First-principles data

Compound  Symmetry  System  Method  Remark  Electron affinity χ [eV]
ordered Hg0.5Zn0.5S  P3m1, trigonal  (11-20) slab, 5.9 Å film  PBE  -  4.11
Sr2Ca2SiGe  Pmn2_1, orthorhombic  (100) slab, 9.8 Å film  HSE06@PBE  -  2.47
ordered Si0.5Sn0.5  P3m1, trigonal  (11-20) slab, 8.5 Å film, hydrogen-capped  HSE06@PBE  -  3.16
titanium tin sulfide TiSnS4  C2/m, monoclinic  two-dimensional (2D) nanosheet, 2 layers  r2SCAN  -  6.41
calcium magnesium carbide CaMgC4  Cm, monoclinic  (010) slab, 7.4 Å film  LAK  -  2.97
AlBP2  P3m1  (11-20) surface, 3.5 Å film  PBE  -  4.38
In2SSe2  -  two-dimensional (2D) nanosheet  r2SCAN  doubtful  5.24
ordered Sn0.25Ge0.75I2  R-3m, rhombohedral  two-dimensional (2D) nanosheet, 3 layers  rVV10  -  4.10